Within LDA, L10 NiFe (space group P4/mmm) is found to have a D(E) averaged from about 0.2 eV below to about 0.2 eV above E$_F$ of 0.828 states/eV per atom, an average v$_F$ of 3.629 10⁵ m/s, a spin polarisation in the vicinity of the Fermi level of 1.94 % and a maximum spin magnetic moment on a single atom of 2.264 μB. Measurements on Fe0.5Ni0.5 (alloy, Fm-3m) find an ordered moment of 2.54 μB (single crystal, for Fe, 300 K, disordered, neutron scattering). Within r²SCAN, the Mg-Ir-Pt-Al compound Mg$_4$IrPtAl$_2$ (space group P$\bar{6}$m2) (+2% biaxial strain in the (0001) plane) is found to have a D(E) averaged from about 0.2 eV below to about 0.2 eV above E$_F$ of 0.487 states/eV per atom and a mean in-plane normal stress in the tension-positive convention of 4.096 GPa.